crystal	symmetry	system	theory	result
cubic ZrCoZnIn	F-43m, no. 216	-	SevenNet-l3i5 (machine-learned potential)	Hill shear modulus 18.89 GPa; Young's modulus (Voigt–Reuss–Hill average) 53.97 GPa; elastic stiffness coefficient c11 138.0 GPa; elastic stiffness coefficient c12 120.5 GPa; elastic stiffness coefficient c44 31.35 GPa; ν_VRH 0.429
rhombohedral MgZn₃STe₃	R3m, no. 160	-	HSE	calculated bandgap 2.10 eV
cubic RbMgCl₃ (rubidium magnesium chloride)	Pm-3m, no. 221	+1% biaxial strain in the (110) plane	HSE	calculated bandgap 5.56 eV
rhombohedral Sn₅ZnS₃Se₃	R3, no. 146	-	r²SCAN	E_form -0.30 eV per atom